Crystal & System & Functional & Remark & Result \\
\hline
B at the coincidence interface of Ru(0001) with Al-terminated α-Al2O3(0001) & solute coverage 1 atom per 0.76 nm², 3:1 coincidence cell, 30° rotation, Al2O3 strained -1.6% and -1.6% & r²SCAN & not checked against measurements; an idealized interface, with no sites tried inside the Al2O3; the cell's two interfaces act on each other across the thin layer; a lower structure may exist & segregation energy from an interstitial site in bulk Ru (negative if bound) (most stable site) -0.37 eV \\
silicon & Al on a lattice site next to Ni in an interstitial position, energetically preferred configuration in each charge state & r²SCAN & - & lowest principal value of the elastic dipole (positive if it expands the crystal) (charge -1, Fermi level at the valence band top) 3.6 eV; middle principal value of the elastic dipole (positive if it expands the crystal) (charge -1, Fermi level at the valence band top) 5.5 eV; highest principal value of the elastic dipole (positive if it expands the crystal) (charge -1, Fermi level at the valence band top) 7.2 eV \\
cubic boron nitride & Be-for-B substitution, charge state -1, free-carrier scattering neglected, defect concentration 1 × 10²⁰ cm⁻³, T = 300 K, RTA & HSE06 (partly with r2SCAN force constants) + T-matrix and Boltzmann transport & the same calculation in r2SCAN missed its lab check on dopants that give free carriers; the defect's scattering is probably a little low & phonon frequency (below which 50% of the heat is carried) 9.8 THz; phonon mean free path (below which 50% of the heat is carried) 340 nm \\
gas-phase ion-pair formation e⁻ + HfCl2(OEt) → HfCl(OEt)⁺ + Cl⁻ + e⁻ & - & ωB97M-V//ωB97X-D3(BJ) & not checked against measurements & thermochemical threshold energy at 0 K 8.33 eV \\